First-principles data

full-Heusler ScPd2Sn(110) surface, slab thickness = 6.9 Å / r2SCAN meta-GGA / mean distance to the nearest neighbour: 2.754 Å / distance between the film's outermost nuclei: 4.712 Å / shortest distance between two atoms: 2.698 Å